PBEsol + Boltzmann transport gives flat, uncovered fcc-Rh(322) surface without adsorbates (1×1 surface unit cell) (remark: the same calculation in r2SCAN missed its lab check) a 1 - p (0 for a specular surface) of 0.802, a current-direction-averaged slope of film resistivity versus inverse thickness per surface, thick-film limit of 4.42 μΩ cm nm, a Δρ·d per surface, thick-film limit, I ∥ [01-1] of 3.86 μΩ cm nm, a Δρ·d per surface, thick-film limit, I ∥ [4-3-3] of 4.98 μΩ cm nm, a complement of the specularity parameter, 1 - p, before structural relaxation (0 for specular scattering) of 0.777 and a fully diffuse value of one surface's contribution to (ρ − ρ0)d in a thick film of 5.51 μΩ cm nm.
r²SCAN gives P solute at the hcp Ru (21-31) twin boundary (interstitial site, solute coverage 3.21 atoms/nm²) a minimum P-Ru distance of 2.24 angstrom, a net Bader charge of the P solute atom of -0.18 e and a segregation-induced normal expansion of the grain boundary, relative to the undecorated boundary of 0.27 angstrom.
PBEsol on r2SCAN+rVV10 geometries predicts that an Si_Al + C_N complex at the (21-30)-plane 180° domain wall in wurtzite AlN (IDB* domain wall, kink-to-kink distance 2½ cells, step carried by the kinks already present, charge 0, two-site defect at (0.333, 0.667, 0) and (0.333, 0.667, -0.5) of the nonpolar parent unit cell, planar defect density of 1 per 82 Å² of wall) (remark: not checked against measurements) has an energy barrier for the domain wall to step through the defect in the easier direction of 0.436 eV, an activation energy for the domain wall to step through the defect (harder direction) of 1.105 eV, a largest overall uphill energy for the domain wall to get past the defect, easier of the two directions of 1.109 eV, an overall activation energy for the domain wall to cross the defect, harder direction of 1.877 eV and an Eb of the pristine domain wall (same wall area) of 0.940 eV.
ωB97X-D3(BJ) gives gaseous GeCl2(OH)⁺ (singlet, cation of: dichloro(hydroxo)germanium) a zero point energy (ZPE) of 0.469 eV, a minimum harmonic frequency ω_min of 147 cm^-1 and a max. harmonic vib. freq. of 3792 cm^-1.